When TiHfCP (P3m1) is calculated with PBE, the average DOS within approximately ±0.2 eV of the Fermi level is 0.583 states/eV per atom and the mean magnitude of the group velocity on the Fermi surface is 2.923 10⁵ m/s.
When trigonal TiW₃Al₂C₂ (P3m1, no. 156) is calculated with PBEsol, the ΔHf is -0.28 eV/atom.
When trigonal Pd₂AuSbSn (P3m1, no. 156) is calculated with PBE (remark: doubtful: it includes the strain energy of another functional's geometry), the ΔHf is -0.26 eV/atom.
When rhombohedral GaAlN₂ (R3m, no. 160) (biaxial ε∥ = -0.8%, (0001) plane) is calculated with rev-vdW-DF2, the average electron effective mass is 0.23 m_e.